Calculated properties

compound  symmetry  case  theory  electron affinity [eV]
CdBe₂Se₃  Fdd2, No. 43  (0 1 0) face, 5.8 Å film  HSE  3.04